* ordered InSe$_{0.5}$S$_{0.5}$, sheet, in-plane ε$_{xx}$ = ε$_{yy}$ = -1.5%: PBEsol CBM effective mass 0.22 m₀
* Ca3BAsO3 (space group P63/mmc): r2SCAN+D3(BJ)-ATM CBM effective mass 0.29 m₀
* ordered Hg$_{0.375}$Zn$_{0.625}$S (space group Pm), +3% uniaxial deformation along [010], cell otherwise fixed: LDA CBM effective mass 0.10 m₀
* ordered In$_{0.4}$Ga$_{0.4}$Al$_{0.2}$P (space group R3m): r2SCAN CBM effective mass 0.13 m₀
* InSc$_{2}$Y$_{2}$N$_{5}$ (space group R3m), (11$\bar{2}$0) in-plane biaxial strain of -3%: AM05 (remark: doubtful) CBM effective mass 0.31 m₀
* SnPbO$_{2}$ (space group P4mm), uniaxially strained by +0.5% along [110]: LDA CBM effective mass 0.24 m₀
* ordered SnS$_{1.5}$Se$_{0.5}$ (space group Pmc2$_{1}$), uniaxially strained by +1.2% along [010]: PBE+D3(BJ) CBM effective mass 0.33 m₀
* 2H-WSe$_{2}$ (space group P6$_{3}$/mmc), (0001) in-plane biaxial strain of -3%: GLLB-SC CBM effective mass 0.38 m₀